Calculated properties

We ran r²SCAN on intermetallic MoPd4Ag (Pmmm) (under biaxial strain of +2.4% in the (010) plane, other dimensions fixed) and found that its mean distance to the nearest neighbour is 2.721 Å, its shortest distance from Mo to its first shell of neighbours is 2.705 Å and its longest distance from Mo to its first shell of neighbours is 2.831 Å.
We ran r²SCAN on W2Ta3C5 (tungsten tantalum carbide) (R-3m) (constrained to the W2Zr3C5 lattice) and found that its mean distance to the nearest neighbour is 2.267 Å and its mean distance from the Ta site to its 6 nearest neighbours is 2.297 Å.
When a 2D sheet of Hf3S4Se2 is calculated with GGA-PBEsol, the mean distance to the nearest neighbour is 2.547 Å, the height between the outermost atoms is 3.235 Å, the lattice constant a is 3.629 Å and the mean distance from the Hf site to its 6 nearest neighbours is 2.569 Å.
When intermetallic LaCuPb (P6_3mc) (constrained to the DyCuPb lattice) is calculated with GGA-PBEsol, the mean distance to the nearest neighbour is 2.789 Å and the mean distance from the La site to its 14 nearest neighbours is 3.281 Å.
When Ba2Ag4InGe3 (barium silver indium germanide) (P-4m2) (constrained to the Ba2Ag4InSn3 lattice) is calculated with r²SCAN, the mean distance to the nearest neighbour is 2.976 Å and the mean distance from the Ge site to its first shell of neighbours is 2.813 Å.
When Rh2CoNiAl4 (R-3m) (on the lattice of Rh2CoPtAl4) is calculated with r²SCAN, the mean distance to the nearest neighbour is 2.566 Å and the mean distance from the Ni site to its 14 nearest neighbours is 2.747 Å.
When SiO2 (P42/mnm) (on the lattice of GeO2) is calculated with GGA-PBEsol, the mean distance to the nearest neighbour is 1.863 Å and the mean distance from the Si site to its 6 nearest neighbours is 1.893 Å.
We ran rev-vdW-DF2 on Pb3SnS4 (lead tin sulfide) (Pmm2) (+2.4% uniaxial deformation along [010], cell otherwise fixed) and found that its mean distance to the nearest neighbour is 2.881 Å, its shortest distance from Sn to its first shell of neighbours is 2.719 Å and its longest distance from Sn to its first shell of neighbours is 3.246 Å.